First-principles data

| Compound | Space group | Theory | Remark | ΔEf [eV per atom] |
|---|---|---|---|---|
| tetragonal Sr2PtAuN | #123 | DFT (LDA) | - | -0.82 |
| orthorhombic Nb3Ru4Al | #65 | DFT-r2SCAN | - | -0.46 |
| tetragonal NaAgF4 | #140 | DFT-PBEsol | - | -1.70 |
| ScPd5Al4 | P4/mmm | PET-OMat-S (machine-learned potential) | - | -0.87 |
| rhombohedral Au3Ag2Sn | #155 | TM | - | -0.09 |
| MoWRh4Cu2 | Cmmm | vdW-DF3-opt1 | - | -0.15 |
| tetragonal Cs2Sr2BiAs | #99 | DFT-r2SCAN | - | -0.95 |
| monoclinic SrThBr6 | #12 | rVV10 | - | -2.15 |
| tetragonal SrZn2SiAs | #107 | SG4 | - | -0.39 |
| orthorhombic In5As4Sb | #44 | DFT-r2SCAN | - | -0.35 |
| monoclinic MgZn3Se2STe | #6 | DFT-PBEsol | - | -0.75 |
| tetragonal CuIn4AlSe8 | #111 | PBEsol+D3(BJ) | doubtful: it includes the strain energy of another functional's geometry | -0.44 |
| ScTaAl4 | F-43m | BEEF-vdW | - | -0.36 |
| cubic BaCaTiSnO6 | #216 | mBEEF | - | -2.88 |
| tetragonal TiRh2Al3 | #123 | rSCAN | - | -0.91 |
| monoclinic MgHg3S2SeTe | #8 | DFT-r2SCAN | - | -0.49 |